BeMgC (space group F-43m, #216) / PBEsol+D3(BJ) (remark: doubtful: it includes the strain energy of another functional's geometry) / energy of mixing from Mg2C and Be2C in the Fm-3m structure: 216.8 meV/atom
GaTi4SiC2 (space group P-6m2, #187), neutral gallium on the titanium site (site 2 of 2), 32-atom cell / DFT-LDA / density of states within about 0.4 eV of the Fermi level: 0.375 states/eV per atom
Bi6AuPd(11-20) surface (space group R-3, #148), 10.5 Å film / r2SCAN meta-GGA / mean distance to the nearest neighbour: 2.784 Å / distance between the film's outermost nuclei: 10.03 Å / shortest distance between two atoms: 2.706 Å
dimagnesium silicate (Mg2SiO4) (space group P-3m1, #164), bismuth on the silicon site, 1 in 6 / WC / net spin moment of the cell: 1 μB / largest spin moment on one atom: 0.264 μB
dinickel boride (Ni2B) (space group I4/mcm, #140), chlorine on the boron site, 1 in 8 / DFT (PBEsol) / substitution energy: 3.97 eV
GdZn2Al2 (space group Fmmm) / HSE06 hybrid DFT / net magnetic moment: 1.42 μB per atom
Li3TeF (space group Pm-3m) / DFT-LDA / shear modulus (Hill average): 35.42 GPa / Young's modulus (Hill average): 85.42 GPa / elastic constant C11: 91.97 GPa / elastic constant C12: 26.62 GPa / elastic constant C44: 37.37 GPa / Poisson's ratio (Hill average): 0.206
FeCoSi (space group P-62m) / r2SCAN meta-GGA / density of states within about 0.4 eV of the Fermi level: 0.491 states/eV per atom / spin polarisation near the Fermi level: -58.02 % / largest spin moment on one atom: 2.601 μB